Calculated properties

amorphous indium gallium zinc oxide with an atomic ratio of In:Ga:Zn = 1:1:2, Zn atom (neighbours O at 1.92, 1.93 and 2.04 Å; H at 1.70 Å; nearest metal Zn at 2.94 Å; 1.7 Å from the defect) at an O vacancy holding two H (charge 0; as two H on metals; the missing O was bonded to 2 In and 2 Zn; nearest metals Zn at 2.1 Å, Zn at 2.2 Å, In at 2.2 Å, In at 2.5 Å and Zn at 3.5 Å) / HSE06 on r2SCAN geometries (remark: such values missed their lab check; a learned potential made the glass) / quadrupole coupling C_Q of ⁶⁷Zn 14.8 MHz / field-gradient asymmetry η 0.58
reaction Al(C2H5)3Cl* + Ti(N(CH3)2)2Cl* → Ti(N(CH3)2)2(C2H5)Cl* + Al(C2H5)2Cl* on Al-terminated Al3Ti(110) / r2SCAN+rVV10//rev-vdW-DF2 (remark: this method puts whole depositions too far uphill) / reaction energy (each species adsorbed separately) -0.21 eV
reactant complex of the gas-phase ligand exchange Ti(N(CH3)2)4 + Al(CH3)3 → Ti(N(CH3)2)3(CH3) + Al(N(CH3)2)(CH3)2, singlet / PBE0-D3(BJ)//ωB97X-D3(BJ) (remark: not checked against measurements) / enthalpy at 298 K relative to the separated reactants -95.0 kJ/mol
loss of CO from gas-phase Fe(CO)3(OH2)⁺ to form Fe(CO)2(OH2)⁺ / ωB97M-V//ωB97X-D3(BJ) (remark: not checked against measurements; a ground state's spin is unsure) / dissociation energy at 0 K 0.97 eV
Cu(111): AlH(acac)* -> AlH* + acac*, acac: acetylacetonate / optB88-vdW//rev-vdW-DF2 (remark: the same calculation in rev-vdW-DF2 missed its lab check) / activation barrier from the adsorbed reactant 2.07 eV
Y-substituted wurtzite AlN (8.33% of all cation sites) with neighboring c-plane cation layers filled one by one, stress-free, Al44Y4N48 cell / DFT-LDA (remark: not checked against measurements) / lattice constant a 3.142 Å / lattice constant c 5.017 Å
hydrogen loss from adsorbed CH3CH2CHC (CH3CH2CHC* → CH3CHCHC* + H*) on the Ni/Si-terminated NiSi(010) slab with bulk axes b < a < c / harmonic transition-state theory on r2SCAN+rVV10//rev-vdW-DF2 (remark: the same calculation in rev-vdW-DF2 missed its lab check on barriers) / log10 of the forward rate constant in s⁻¹ (200 °C) 6.4 / log10 of the forward rate constant in s⁻¹ (300 °C) 7.6 / log10 of the forward rate constant in s⁻¹ (400 °C) 8.5 / log10 of the backward rate constant in s⁻¹ (300 °C, per site at unit coverages) 3.7
amorphous InGaZnO4, 13 O atoms (those within 4 Å of the defect) at an O vacancy holding one H (charge -1; as H on metal; the missing O was bonded to 3 In and 1 Zn; nearest metals In at 2.1 Å, Zn at 2.3 Å, In at 2.5 Å, In at 2.8 Å and Ga at 3.0 Å) / r2SCAN meta-GGA (remark: not checked against measurements; a learned potential made the glass; it may ionize in a larger cell; metals trap two of the electrons, and in HSE06 such forms are almost never as stable as charge +1; includes a lasting rearrangement of the glass; without the cell's charged background, about 0.2 eV higher per unit of positive charge) / mean initial-state O 1s binding-energy shift (relative to the same atoms without the defect) 0.06 eV